Computed values

ordered Hf$_{0.5}$Ti$_{0.5}$MoN (space group #6) | TM | density of states within about 0.4 eV of the Fermi level: 0.457 states/eV per atom
La1 N1 O2 Sc2 (11$\bar{2}$0) (space group #164), 6.4 Å thick film | PBEsol | density of states within about 0.2 eV of the Fermi level: 0.439 states/eV per atom
O2 Si1 (space group #122), Pt$_{Si}$, substituted fraction x = 1/16 | PBEsol | substitution energy: 10.8 eV
Al1 N2 Ti1 (11$\bar{2}$0) (space group #166), 4.3 Å thick film | r2SCAN | mean distance to the nearest neighbour: 2.018 Å | distance between the film's outermost nuclei: 2.850 Å | shortest distance between two atoms: 1.976 Å
Ir1 Sn1 Sr1 Zn1 (space group #160) | HSE06 | density of states within about 0.2 eV of the Fermi level: 0.228 states/eV per atom | mean Fermi velocity: 7.710 10⁵ m/s
Ge1 La4 Sb1 (001) (space group #11), 8.6 Å thick film | PBEsol | density of states within about 0.2 eV of the Fermi level: 1.439 states/eV per atom
Sr5N2Se2 (space group C2/m), (100) surface, 11.5 Å film | vdW-DF-cx (remark: doubtful: it includes the strain energy of another functional's geometry) | surface energy: 0.6 J/m2
F7 In1 Lu2 (space group #65) | HSE06 | calculated band gap: 5.1 eV
F6 Sn1 Zn1 (space group #148) | sX-LDA | calculated smallest direct gap: 6.858 eV
Al8 Co1 Ru7 (space group #65), Fe$_{Ru}$ (site 1 of 4), substituted fraction x = 1/14 | PBEsol | density of states within about 0.4 eV of the Fermi level: 0.743 states/eV per atom | spin polarisation near the Fermi level: -8.11 % | largest spin moment on one atom: 1.902 μB
Au1 Br4 Cs5 (110) (space group #139), 14.4 Å thick film | AM05 | electron affinity: 1.2 eV
ordered Cd$_{0.2}$Zn$_{0.8}$S$_{0.4}$Se$_{0.6}$ (100) (space group #44), 3.9 Å thick film | HSE06 | calculated band gap: 3.3 eV